Calculated properties

Formula, Space group, System, Functional, Result
Y2VPO8, "I-4m2, #119", "F_{O} (next to 1 P), 1 out of 24", DFT-r2SCAN, total magnetization of the cell 1 μ_B; maximum local spin moment 0.680 μ_B
Hf3Ta3W2C8, P2/m, -, r²SCAN+SOC, computed VBM–CBM gap 0.00 eV